Simulation summary

When a sheet of WO2F2 (Cmcm) (1 layer) is calculated with rev-vdW-DF2, the ionization potential is 9.02 eV. When the (11-20) surface plane of InGaPAs (P3m1) (6.1 Å film) is calculated with PBEsol, the ionization potential is 5.31 eV. When a sheet of ScSbSTe2 is calculated with r²SCAN (remark: doubtful), the ionization potential is 4.15 eV. When the (110) surface plane of diamond cubic Si (7.7 Å film, hydrogen-capped) is calculated with HSE06, the ionization potential is 5.17 eV.